[r2SCAN+U] Ca2NbMoO6 (space group C2/m): incompressibility = 175 GPa
[r²SCAN] LaMg₂Co (space group No. 63): Fermi-level density of states = 0.50 per eV per atom